DFT results

- amorphous InGaZnO4 (cooled at 270 K/ps), Ga atom (bonded to 4 O at 1.82 to 1.87 Å), defect-free, quenched sample 2: r2SCAN with semicore states (remark: such values missed their lab check; a learned potential made the glass) NQCC C_Q for Ga-71 10.1 MHz
- AlMe2Cl adsorbed on chlorinated rutile TiO2(110), with 2.6 terminal Cl and 2.6 bridging Cl per nm², coverage 0.87 per nm², intact: HSE06-D3//r2SCAN+rVV10 (remark: not checked against measurements; depends on the slab's thickness; counts from the monomer, though the vapour can be largely dimers; at best metastable, as a reacted form is lower in r2SCAN+rVV10) ΔE_ads (negative means binding) -1.85 eV
- Ni diffusion along the Σ9 (114)[1-10] symmetric tilt grain boundary in bcc W: RPBE (remark: the same calculation in r2SCAN missed its lab check) [1-10] diffusion activation energy, migration plus any defect formation 1.80 eV
- YAl3N4 (Cm), substitutional Si on the N site, an ordered alloy, on the 2a site with 4 Al neighbours at a mean 2.02 Å, in the growth that favours it most, with chemical potentials relative to the elements of -0.2 eV for Si and -2.3 eV for N: r2SCAN with HSE06 band edges (remark: a lower state may be missing; an unsure finite-size correction; the host itself is unstable; the chemical potentials are unsure; not checked against measurements) formation energy in the +5 charge state with the Fermi level at the valence band maximum -6.04 eV
- OH-terminated amorphous SiO2 (4.1 OH nm⁻²), reaction [C4H9O3P]H* + HfI4 → [C4H9O3P]HfI3* + HI at a full inhibitor layer of butylphosphonic acid (bound by BuPO3H2 + OH* → PC4H10O3* + H2O; 3.4 per nm²), less one molecule per cell,, 1.45 nm² cell, gas at 10 Pa: transition-state theory on ωB97M-V//r2SCAN+rVV10 (remark: not checked against measurements; a chelated product may be lower; from a constrained structure, not a true saddle; one patch of a glass that a learned potential made; the products lie above the transition state; the slab has a lower form; with estimated vibrations) log10(r_net / s⁻¹) per site at 150 °C, competing reactions neglected 2.7, log10(r_net / s⁻¹) per site at 250 °C, competing reactions neglected 3.9, log10(r_net / s⁻¹) per site at 350 °C, competing reactions neglected 3.9
- Al(CH3)3 on the Al/Ni-terminated (110) surface of NiAl at an initial CO coverage of 4.3 nm⁻², 0.94 nm² cell: r2SCAN+rVV10//rev-vdW-DF2 (remark: the same calculation in rev-vdW-DF2 missed its lab check on clean surfaces) binding energy to the surface (negative if bound) -1.12 eV, adsorption energy relative to that on the clean surface (positive = destabilized) -0.03 eV
- La,Gd-codoped polar orthorhombic (Pca2_1) HfO2 with La on 6.25% and Gd on 6.25% of the cation sites and compensating vacancies on 3.12% of the O sites, stress-free, one quasi-random Hf28La2Gd2O62 cell, uniform polarization reversal through the tetragonal structure: PBEsol (remark: not checked against measurements; includes an atom's hop to another site) switching barrier Eb 25.1 meV per formula unit, energy offset of the reversed-polarization state from the starting state, without dopant migration 4.0 meV per formula unit, Ps = ΔP/2 along the c axis 36.9 μC/cm²
- the gas-phase dissociation Mo(iPr)Cl5 → Mo(iPr)Cl4 + Cl: r2SCAN-D4//ωB97X-D3(BJ) (remark: not checked against measurements) 0 K bond dissociation energy 1.73 eV
- TiSi2(001) (Strukturbericht C54, clean surface), N atom (in C12H29N3Ta; bonded to 2 C and Ta) of reacted Ta(NtBu)(NEt2)3 (split into C12H29N3Ta (on Si and Ti) and C4H10N (on Si and Ti)), coverage 0.64 per nm²: PBEsol ΔSCF on r2SCAN+rVV10 geometries (remark: not checked against measurements; the thin slab distorts; the surface is metastable, as it has a lower form; other products may be lower) core-level N 1s binding-energy shift (relative to N bonded to 2 C and Ta in gaseous Ta(NtBu)(NEt2)3, after adding the adsorbate-free surface's work function) -0.87 eV
- the reaction CH3CC* → CH2CC* + H* on Si-terminated CoSi2(111): harmonic transition-state theory on r2SCAN+rVV10//rev-vdW-DF2 (remark: the same calculation in rev-vdW-DF2 missed its lab check on barriers) log₁₀ of the forward rate constant kf (s⁻¹) at 200 °C -3.7, log₁₀ of the forward rate constant kf (s⁻¹) at 300 °C -0.9, log₁₀ of the forward rate constant kf (s⁻¹) at 400 °C 1.1, log10 of the reverse reaction rate per site in s⁻¹ at unit coverages and 300 °C 0.7
- dissociation of adsorbed AlH(N(CH3)3) into adsorbed AlH and adsorbed N(CH3)3 on Al-terminated Al3Ti(110): rev-vdW-DF2 (remark: this method puts whole depositions too far uphill) reaction energy for separately adsorbed reactants and products -0.05 eV
- HF(a) → F(a) + H(a) dissociation step on the Mo(110) facet: harmonic transition-state theory on rev-vdW-DF2 (remark: this method missed its lab check on barriers) log₁₀ of the forward rate constant kf (s⁻¹) at 200 °C 12.2, log₁₀ of the forward rate constant kf (s⁻¹) at 300 °C 12.2, log₁₀ of the forward rate constant kf (s⁻¹) at 400 °C 12.2, log10 of the reverse reaction rate per site in s⁻¹ at unit coverages and 300 °C -1.6, log₁₀ of the surface reaction probability per collision from the gas phase at 300 °C -0.1
- amorphous In-Ga-Zn oxide (In:Ga:Zn = 1:1:4), In atom (bonded to 5 O; 3.95 Å from the defect) at an O vacancy holding one H (charge +1; as H on metal; the missing O was bonded to 1 In and 3 Zn; nearest metals Zn at 1.9 Å, Zn at 1.9 Å, Zn at 1.9 Å, In at 2.4 Å and Zn at 3.4 Å): r2SCAN (remark: such values missed their lab check, which had only other elements; a learned potential made the glass) C_Q(¹¹⁵In) 129 MHz, asymmetry ηQ of the quadrupole coupling tensor 0.88
- hydroxylated bixbyite In2O3(111) surface with a bridging OH density of 3.4 nm⁻², reaction O-H* + ZnCl2 → O-ZnCl* + HCl (first ligand exchange), 1.78 nm² cell: transition-state theory on rev-vdW-DF2//r2SCAN+rVV10 (remark: r2SCAN+rVV10 missed its lab check on barriers; the products lie above the transition state) log10 of the rate constant in s⁻¹ from the adsorbed state at 100 °C -9.0, log10 of the rate constant in s⁻¹ from the adsorbed state at 200 °C -4.1, log10 of the rate constant in s⁻¹ from the adsorbed state at 300 °C -0.9, log10 of the rate constant in s⁻¹ from the adsorbed state at 400 °C 1.3
- diamond (carbon), substitutional Na, in its lowest form at each charge: r2SCAN (remark: the spin is unsure) diagonal component of the isotropic elastic dipole tensor, P11 = P22 = P33 (charge state +1, EF at VBM, positive for lattice expansion) 29.9 eV
- interstitial O in amorphous In-Ga-Zn oxide (In:Ga:Zn = 3:2:1), at a site where it rests at charge 0 as a peroxide ion, with O bonded to Ga at 1.89 Å, Ga at 2.06 Å, and O bonded to Ga at 2.08 Å, In at 2.15 Å, In at 2.34 Å: HSE06 (remark: a learned potential made the glass; not checked against measurements, and a related check on crystals missed; one site in one model) (2-/0) thermodynamic transition level above the valence band edge 1.88 eV